{"formula": "AuInSn", "sg": "P4₂/mmc, #131", "case": "197Au Mössbauer spectroscopy", "xc": "r2SCAN", "Mössbauer quadrupole splitting of gold [mm/s]": 0.14, "Au-site V_zz [×10²¹ V/m²]": 1.34, "quadrupole asymmetry parameter for gold": 0.01}
{"formula": "orthorhombic BaTiO₃(100)/LiH(100)", "xc": "r2SCAN+rVV10 with HSE06 band edges", "VBO (BaTiO₃ relative to LiH) [eV]": -1.82, "CBO (BaTiO₃ relative to LiH) [eV]": -2.27}
{"formula": "Ca₂La₂N₃", "sg": "C2/m, #12", "xc": "r2SCAN", "E above hull [meV atom⁻¹]": 18, "cohesive energy per atom [eV per atom]": 5.01, "crystal density [g/cc]": 4.70}
{"formula": "AgRuF7", "sg": "P21/c", "case": "neutral Ru vacancy, Ru-rich", "xc": "r2SCAN+rVV10", "remark": "ends as Ag on Ru's site, 5.0 Å from a vacancy of Ag", "energy of formation [eV]": 10.68}
{"formula": "Ca₂O₈Sn₃", "sg": "C2/m, #12", "case": "hole transport", "xc": "HSE06 with spin–orbit coupling", "remark": "The holes are so heavy that they may hop rather than move in bands, which the calculation assumes", "Seebeck coefficient (1e+18 cm⁻³ doping, 300 K) [uV/K]": 786, "Seebeck coefficient (1e+19 cm⁻³ doping, 300 K) [uV/K]": 587, "Seebeck coefficient (1e+20 cm⁻³ doping, 300 K) [uV/K]": 389, "Seebeck coefficient (1e+21 cm⁻³ doping, 300 K) [uV/K]": 191}
{"formula": "NbAs(001)/SrMg₂N₂(101̄1) interface", "xc": "r2SCAN+rVV10", "remark": "this method failed a lab check: work of separation", "separation work [J m-2]": 0.72}
{"formula": "Sc3Ir2Sn3", "sg": "P-62m", "xc": "r2SCAN", "Ir-site V_zz [×10²¹ V/m²]": 16.9, "quadrupole asymmetry parameter for iridium": 0.00}
{"formula": "Br₆DyKPb", "sg": "P3̄1c, #163", "xc": "HSE06", "remark": "4f levels left out", "calculated E_g (with SOC) [eV]": 4.16, "calculated direct band gap with SOC [eV]": 4.21}
{"formula": "Fe₃Pt₄Ta₂", "sg": "C2/m, #12", "xc": "r2SCAN", "Ta-site V_zz [×10²¹ V/m²]": 4.25, "quadrupole asymmetry parameter for tantalum": 0.05, "absolute value of eQV_zz/h at the tantalum nucleus [MHz]": 326, "highest-frequency Ta NQR line [MHz]": 69.9}
{"formula": "Co₄Fe", "sg": "I4/m, #87", "xc": "r2SCAN with spin–orbit coupling", "orbital moment of Fe for c-axis magnetisation [Bohr magnetons]": 0.051, "orbital magnetic moment of iron with spins along the a axis [Bohr magnetons]": 0.052}
{"formula": "YPt₂(110)/Cu₃NbS₄(110) interface", "xc": "r2SCAN+rVV10", "interface dipole [eV]": -1.61}
{"formula": "IrRh₂Zn", "sg": "P4/mmm, #123", "case": "193Ir Mössbauer spectroscopy", "xc": "r2SCAN", "Mössbauer quadrupole splitting of iridium [mm/s]": -1.01, "Ir-site V_zz [×10²¹ V/m²]": -6.54, "quadrupole asymmetry parameter for iridium": 0.00}
{"formula": "Sc2PtZn", "sg": "P4/mmm", "xc": "r2SCAN", "Pt-site V_zz [×10²¹ V/m²]": 13.6, "quadrupole asymmetry parameter for platinum": 0.00}
{"formula": "BaCu2O2", "sg": "I41/amd", "case": "interstitial Ba, in the growth that favours it most", "xc": "r2SCAN with HSE06 band edges", "remark": "further charges may be stable", "ΔE_f(q = +2) with the Fermi energy at the VBM [eV]": -0.10, "ΔE_f(q = +1) with the Fermi energy at the VBM [eV]": 2.39, "ΔE_f(q = 0) with the Fermi energy at the VBM [eV]": 4.93}
{"formula": "rhombohedral AlLaO₃", "sg": "R3̄c, #167", "case": "Hᵢ–V_O", "xc": "HSE06", "remark": "the atom fills the vacancy", "metastable charge-state transition level (+/2+) referenced to the VBM [eV]": 0.13, "metastable charge-state transition level (+/2+) under the CBM [eV]": 5.33}
{"formula": "L1₀-ordered AgAu", "xc": "r2SCAN", "Au-site V_zz [×10²¹ V/m²]": 5.87, "quadrupole asymmetry parameter for gold": 0.00, "absolute value of eQV_zz/h at the gold nucleus [MHz]": 77.7, "highest-frequency Au NQR line [MHz]": 38.8}
{"formula": "O₉V₂Zn₄", "sg": "P2₁, #4", "case": "antisite vanadium on the zinc sublattice, site at 0.28 0.7 0.39, multiplicity 2, Wyckoff letter a", "xc": "r2SCAN with HSE06 band edges", "charge-state transition level (0/+) under the CBM [eV]": 0.82}
{"formula": "Cs2IrCl2F4", "sg": "I4/mmm", "xc": "r2SCAN+rVV10", "modulus of the Ir atomic spin moment with SO coupling [Bohr magnetons]": 0.21, "net spin magnetisation including spin-orbit coupling [μB per formula unit]": 0.37}
{"formula": "TaS2", "sg": "R-3m", "xc": "r2SCAN+rVV10", "luminous transmittance T_lum for a 10 nm thin film [%]": 52}
{"formula": "BaGaIr", "sg": "P6₃/mmc, #194", "xc": "r2SCAN", "Ir-site V_zz [×10²¹ V/m²]": 13.9, "quadrupole asymmetry parameter for iridium": 0.00}
{"formula": "Al₃CoHf₂Ir₂Zr", "sg": "Amm2, #38", "xc": "r2SCAN", "Ir-site V_zz [×10²¹ V/m²]": 43.0, "quadrupole asymmetry parameter for iridium": 0.04, "absolute value of eQV_zz/h at the iridium nucleus [MHz]": 848, "highest-frequency Ir NQR line [MHz]": 424}
{"formula": "Hf6FeTe2", "sg": "P-62m", "xc": "r2SCAN", "Curie point temperature [K]": 132, "energy width of the spin-wave spectrum [meV]": 292, "D_sw [meV Å²]": 775, "exchange stiffness A [pJ/m]": 1.1}
{"formula": "Cs₂NpRh₂S₆", "sg": "C2/m, #12", "xc": "r2SCAN+rVV10", "Cs 5p-band center vs. VBM (occupied states) [eV]": -9.21, "Rh 4d-band center vs. VBM (occupied states) [eV]": -2.60}
{"formula": "KFe(SO4)2", "sg": "C2/m", "xc": "r2SCAN with spin–orbit coupling", "Fe orbital moment for magnetization along [0.85 −0.26 1] [Bohr magnetons]": 0.016, "Fe orbital moment for magnetization along [−0.96 1 0.97] [Bohr magnetons]": 0.015}
{"formula": "half-Heusler BiDyNi", "xc": "r2SCAN", "polaron-renormalized electron effective mass [m₀]": 0.64}
{"formula": "Ca5MnPb3", "sg": "P63/mcm", "xc": "r2SCAN with spin–orbit coupling", "magnetic anisotropy constant K [MJ/m³]": 1.26, "magnetic anisotropy energy (MAE) [meV per magnetic atom]": 2.1}
{"formula": "As₂CaFeRh", "sg": "I4̄m2, #119", "xc": "r2SCAN", "largest spin-wave velocity [km s⁻¹]": 69}
{"formula": "AuBa₄Cu", "sg": "P2₁/c, #14", "xc": "r2SCAN", "absolute value of eQV_zz/h at the gold nucleus [MHz]": 61.0, "highest-frequency Au NQR line [MHz]": 31.5}
{"formula": "CuCN2", "sg": "Cmcm", "xc": "r2SCAN shifted to the HSE06 gap", "refractive index for 589 nm light polarised parallel to the a-axis": 2.39, "refractive index for 589 nm light polarised parallel to the b-axis": 1.97, "refractive index n_c at 589 nm": 7.43}
{"formula": "Ag₂BaSSe₃Si", "sg": "P1, #1", "xc": "r2SCAN+rVV10", "vibrational Helmholtz energy A_vib at 200 K [meV atom⁻¹]": -5}
{"formula": "CaPtSn", "sg": "Pnma, #62", "xc": "r2SCAN", "Pt-site V_zz [×10²¹ V/m²]": 19.0, "quadrupole asymmetry parameter for platinum": 0.36}
{"formula": "PtRhTa", "sg": "Imm2, #44", "xc": "r2SCAN", "Pt-site V_zz [×10²¹ V/m²]": -12.3, "quadrupole asymmetry parameter for platinum": 0.79}